Calculated properties

α-cristobalite SiO2(101) surface with 4.9 single silanol groups per nm², band of the O-H stretch of hydrogen-bonded OH bonded to Hf and Si (one mode per cell) at the reacting site before the step O-HfCl3* + MeNH2 → O-HfCl2(NHMe)* + HCl (earlier: HfCl4 binds at O-H and loses Cl as HCl), in-plane cell area of 1.6 nm² by DFT (PBEsol) (remark: not checked against measurements) -> infrared band strength per cell for out-of-plane polarisation 1.7 km/mol